{"compound": "CsCaMnCl6", "space_group": "C2", "method": "DFT-r2SCAN", "net magnetic moment [μB per atom]": 0.44}
{"compound": "MnGaSn", "system": "(001)-cut slab, ~12 Å thick", "method": "DFT (LDA)", "net magnetic moment [μB per atom]": 0.66}
{"compound": "CoNi2Cu2Al5", "space_group": "P4mm", "method": "DFT (LDA)", "net magnetic moment [μB per atom]": 0.03}
{"compound": "RhCoPt2", "space_group": "R-3m", "system": "(11-20)-oriented surface, d_slab = 5.4 Å", "method": "DFT-r2SCAN", "net magnetic moment [μB per atom]": 1.15}